First-principles data

Crystal	System	Theory	Remark	IP − IP_bare (each from the bulk valence band edge and averaged over both faces) [eV]
freestanding (101)-oriented Hf0.5Zr0.5O2 thin film 8 cation layers thick, cut from the ferroelectric orthorhombic Pca2_1 phase	c is the polar axis, cation planes alternate between Hf and Zr, added ion pairs (H⁺ on the negative surface, OH⁻ on the positive), 3 per 1×2 cell of 74 Å²	r2SCAN+rVV10	not checked against measurements; the bare film is only metastable; sensitive to the arrangement of H	-0.66
free-standing (112) slab of tetragonal (P42/nmc) ZrO2 with 8 cation layers	reference cell for hkl: 3.6 × 3.6 × 5.2 Å, adsorbate loading per face: 1 HF per 37 Å²	one-shot HSE06 on r2SCAN+rVV10 orbitals and geometries	not checked against measurements; the bare film is only metastable; it may have no barrier to the lower form; sensitive to the arrangement of H; only metastable	1.50